First-principles data

| Crystal | System | Functional | Remark | Minimum H(molecule)–Pt(surface) distance [Å] | z(Ru, precursor) − z(top heavy atom, undisturbed layer) [Å] | Total Bader charge of the adsorbed molecule [e] |
|---|---|---|---|---|---|---|
| bare Pt(111) slab | tricarbonyl(trimethylenemethane)ruthenium adsorbed on a full inhibitor layer of aniline (bound by aniline → aniline*; 1.8 per nm²), 1.67 nm² periodic slab model | r²SCAN+rVV10 | it binds more strongly between the inhibitors | 2.77 | 2.3 | -0.04 |